Simulation summary

At the TM level, tetragonal ordered Hf0.5Ti1.5IrAl8 [I4mm] (remark: doubtful: it includes the strain energy of another functional's geometry) shows a mixing enthalpy with respect to P4/mmm Hf2IrAl8 and P4/mmm Ti2IrAl8 of 2.024 meV/atom.